Simulation summary

With RPBE ΔSCF on r2SCAN+rVV10 geometries, we obtain for a surface Ru atom (bonded to H and 12 Ru; 2.1 Å below the adsorbate-free surface's top heavy atom; one of 3 alike) beside intact adsorbed SiH3(NEt2) on H-covered Ru(0001) (θ = 1 ML, fcc sites) (coverage 0.99 per nm²) (remark: its lab check passed, but had no case like this) a Ru 3d5/2 binding energy (referenced to the Fermi level, calibrated to one measured line) of 280.05 eV and a Ru 3d5/2 CLS relative to the substrate component of 0.05 eV.